{"compound": "MnCo2Se6", "space_group": "#12", "method": "HSE06", "average DOS within approximately ±0.2 eV of the Fermi level [states/eV per atom]": 0.310, "spin polarization near the Fermi level [%]": 1.46, "maximum local spin moment [Bohr magnetons]": 3.617}
{"compound": "Rh4Pt5Zn", "space_group": "#123", "method": "HSE06", "average DOS within approximately ±0.2 eV of the Fermi level [states/eV per atom]": 0.900}